Task: estimate the r2SCAN+rVV10, from the Fermi surface result for Mg2Ni2Sn (space group Immm).
Answer: average plasma frequency 5.12 eV

Task: estimate the r2SCAN result for Ti4CuO2 (space group Cmcm).
Answer: atomic volume 12.0 Å3/atom